Computed values

At the DFT (PBEsol) level, Ni$_5$Fe$_2$Mn in No. 21 (+1% isotropic strain within the (001) plane) shows a maximum first-shell bond length around manganese of 2.559 Å and a lattice strain perpendicular to the (001) planes of -0.604 %.

At the DFT (PBEsol) level, SnGe in F-43m shows a ΔE$_f$ of 0.0 eV atom⁻¹.

According to r2SCAN meta-GGA, ordered Na$_{1.5}$Li$_{1.5}$Sb in No. 156 (using the Na$_3$Li$_3$As$_2$ cell parameters) has an electron effective mass m* of 0.35 m0.

At the PBE0 level, Sc3AlIn2N6 in P31m (on the lattice of Ga3AlIn2N6) shows a calculated minimum direct band gap of 4.259 eV.